{"formula": "BaMn₂O₅Y", "sg": "P4/mmm", "xc": "r2SCAN+U", "log moment slope with log volume": 0.24, "hydrostatic bulk modulus [GPa]": 129}
{"formula": "Cl₈Cs₆Sr", "sg": "R3̄", "xc": "r2SCAN+rVV10", "energy above hull [meV/atom]": 37, "cohesive energy [eV/atom]": 3.57, "density [g/cm³]": 3.41}